Task: estimate the derived from Eliashberg theory (on r²SCAN's linear response, with PBEsol's spin-orbit correction) result for Al$_3$Hf$_2$Zn (R$\bar{3}$m).
Answer: depairing critical current density in the clean limit 0.00 MA/cm²

Task: estimate the derived from Eliashberg theory (on r²SCAN's linear response, with PBEsol's spin-orbit correction) result for HfRu$_2$Zr (Fm$\bar{3}$m).
Answer: depairing critical current density in the clean limit 0.00 MA/cm²

Q: What does derived from Eliashberg theory (on r²SCAN's linear response, with PBEsol's spin-orbit correction) give for Os$_4$PaSc$_3$ (P4/mmm)?
A: The depairing critical current density in the clean limit is 0.00 MA/cm².

Task: estimate the derived from Eliashberg theory (on r²SCAN's linear response, with PBEsol's spin-orbit correction) result for LuNbC2 (R-3m).
Answer: depairing critical current density in the clean limit 0.00 MA/cm²